{"compound": "interstitial H in amorphous InGaZnO4", "system": "charge -1, as a hydroxyl whose O is bonded to In at 2.10 Å, Ga at 2.22 Å, In at 2.28 Å, with the next O 1.63 Å from H", "method": "r2SCAN", "remark": "a learned potential made the glass; this method's wavenumbers just missed their lab check", "harmonic O-H stretch wavenumber [cm-1]": 2817, "O-H bond length [Å]": 1.011, "Bader charge of H [e]": 0.62}
{"compound": "interstitial hydrogen in amorphous indium gallium zinc oxide (In:Ga:Zn = 2:2:1)", "system": "q = -1, O–H group with O–Ga = 1.92 Å, O–In = 2.29, 2.43 Å, H···O = 1.62 Å to the next O", "method": "r2SCAN", "remark": "a learned potential made the glass; this method's wavenumbers just missed their lab check", "harmonic O-H stretch wavenumber [cm-1]": 2968, "O-H bond length [Å]": 1.004, "Bader charge of H [e]": 0.63}
{"compound": "interstitial hydrogen in amorphous indium gallium zinc oxide (In:Ga:Zn = 2:3:1)", "system": "defect charge -1, hydroxyl bridging Zn and In via its O, with bonds of 2.05 and 2.16 Å respectively, H to next O 2.14 Å", "method": "r2SCAN", "remark": "a learned potential made the glass; this method's wavenumbers just missed their lab check", "harmonic O-H stretch wavenumber [cm-1]": 3707, "O-H bond length [Å]": 0.968, "Bader charge of H [e]": 0.57}
{"compound": "interstitial hydrogen in amorphous gallium zinc oxide (Ga:Zn = 1:5)", "system": "charge state -1, H forms a hydroxyl on an O with three Zn neighbours (2.01, 2.07, 2.08 Å), nearest other O 1.66 Å from H", "method": "r2SCAN", "remark": "a learned potential made the glass; this method's wavenumbers just missed their lab check", "harmonic O-H stretch wavenumber [cm-1]": 3130, "O-H bond length [Å]": 0.994, "Bader charge of H [e]": 0.61}
{"compound": "interstitial hydrogen in amorphous indium gallium zinc oxide (In:Ga:Zn = 1:1:4)", "system": "charge state +1, hydroxyl group, bonds O–Zn 1.99 Å, O–In 2.17 Å, O–Ga 2.27 Å, nearest H···O contact 1.81 Å", "method": "r2SCAN", "remark": "a learned potential made the glass; this method's wavenumbers just missed their lab check", "harmonic O-H stretch wavenumber [cm-1]": 3390, "O-H bond length [Å]": 0.982, "Bader charge of H [e]": 0.61}
{"compound": "interstitial hydrogen in amorphous indium zinc oxide (In:Zn = 1:1)", "system": "hydroxyl O bridging two Zn at 1.98 and 2.20 Å and one In at 2.15 Å, 1.69 Å between H and the next-closest O, defect in the +1 state", "method": "r2SCAN", "remark": "a learned potential made the glass; this method's wavenumbers just missed their lab check", "harmonic O-H stretch wavenumber [cm-1]": 2958, "O-H bond length [Å]": 1.004, "Bader charge of H [e]": 0.63}
{"compound": "interstitial hydrogen in amorphous indium zinc oxide (In:Zn = 5:1)", "system": "charge state +1, H forms a hydroxyl on an O with two In neighbours (2.11, 2.15 Å), nearest other O 1.71 Å from H", "method": "r2SCAN", "remark": "a learned potential made the glass; this method's wavenumbers just missed their lab check", "harmonic O-H stretch wavenumber [cm-1]": 3119, "O-H bond length [Å]": 0.995, "Bader charge of H [e]": 0.61}
{"compound": "interstitial H in amorphous In-Ga oxide (In:Ga = 1:1)", "system": "charge +1, as a hydroxyl whose O is bonded to Ga at 1.92 Å, Ga at 1.98 Å, with the next O 1.9 Å from H", "method": "r2SCAN", "remark": "a learned potential made the glass; this method's wavenumbers just missed their lab check", "harmonic O-H stretch wavenumber [cm-1]": 3501, "O-H bond length [Å]": 0.977, "Bader charge of H [e]": 0.61}
{"compound": "interstitial hydrogen in amorphous gallium zinc oxide (Ga:Zn = 2:1)", "system": "defect charge +1, hydroxyl bridging Ga and Zn via its O, with bonds of 1.85 and 2.07 Å respectively, H to next O 1.87 Å", "method": "r2SCAN", "remark": "a learned potential made the glass; this method's wavenumbers just missed their lab check", "harmonic O-H stretch wavenumber [cm-1]": 3494, "O-H bond length [Å]": 0.976, "Bader charge of H [e]": 0.61}
{"compound": "interstitial H in amorphous In-Ga-Zn oxide (In:Ga:Zn = 5:1:6)", "system": "charge +1, as a hydroxyl whose O is bonded to Zn at 2.09 Å, In at 2.32 Å, In at 2.39 Å, with the next O 2.79 Å from H", "method": "r2SCAN", "remark": "a learned potential made the glass; this method's wavenumbers just missed their lab check", "harmonic O-H stretch wavenumber [cm-1]": 3718, "O-H bond length [Å]": 0.968, "Bader charge of H [e]": 0.55}
{"compound": "interstitial hydrogen in amorphous indium gallium oxide (In:Ga = 2:1)", "system": "defect charge +1, hydroxyl bridging Ga and In via its O, with bonds of 1.91 and 2.32 Å respectively, H to next O 2.25 Å", "method": "r2SCAN", "remark": "a learned potential made the glass; this method's wavenumbers just missed their lab check", "harmonic O-H stretch wavenumber [cm-1]": 3626, "O-H bond length [Å]": 0.973, "Bader charge of H [e]": 0.60}
{"compound": "interstitial hydrogen in amorphous indium gallium zinc oxide (In:Ga:Zn = 4:1:1)", "system": "charge state -1, H forms a hydroxyl on an O with two In neighbours (2.14, 2.21 Å), nearest other O 1.54 Å from H", "method": "r2SCAN", "remark": "a learned potential made the glass; this method's wavenumbers just missed their lab check", "harmonic O-H stretch wavenumber [cm-1]": 2819, "O-H bond length [Å]": 1.008, "Bader charge of H [e]": 0.61}
{"compound": "interstitial H in amorphous In-Ga-Zn oxide (In:Ga:Zn = 2:1:3)", "system": "charge -1, as a hydroxyl whose O is bonded to Zn at 2.07 Å, In at 2.18 Å, In at 2.38 Å, with the next O 2.18 Å from H", "method": "r2SCAN", "remark": "a learned potential made the glass; this method's wavenumbers just missed their lab check", "harmonic O-H stretch wavenumber [cm-1]": 3604, "O-H bond length [Å]": 0.972, "Bader charge of H [e]": 0.56}
{"compound": "interstitial hydrogen in amorphous indium gallium zinc oxide (In:Ga:Zn = 2:1:2)", "system": "charge state -1, H forms a hydroxyl on an O with two In neighbours (2.12, 2.17 Å), nearest other O 2.47 Å from H", "method": "r2SCAN", "remark": "a learned potential made the glass; this method's wavenumbers just missed their lab check", "harmonic O-H stretch wavenumber [cm-1]": 3682, "O-H bond length [Å]": 0.970, "Bader charge of H [e]": 0.58}
{"compound": "interstitial hydrogen in amorphous indium zinc oxide (In:Zn = 1:3)", "system": "hydroxyl O bridging two Zn at 2.05 and 2.25 Å and one In at 2.21 Å, 2.51 Å between H and the next-closest O, defect in the -1 state", "method": "r2SCAN", "remark": "a learned potential made the glass; this method's wavenumbers just missed their lab check", "harmonic O-H stretch wavenumber [cm-1]": 3128, "O-H bond length [Å]": 0.989, "Bader charge of H [e]": 0.48}
{"compound": "interstitial hydrogen in amorphous indium gallium zinc oxide (In:Ga:Zn = 3:1:1)", "system": "charge state +1, H forms a hydroxyl on an O with three In neighbours (2.27, 2.28, 2.62 Å), nearest other O 2.93 Å from H", "method": "r2SCAN", "remark": "a learned potential made the glass; this method's wavenumbers just missed their lab check", "harmonic O-H stretch wavenumber [cm-1]": 3678, "O-H bond length [Å]": 0.972, "Bader charge of H [e]": 0.58}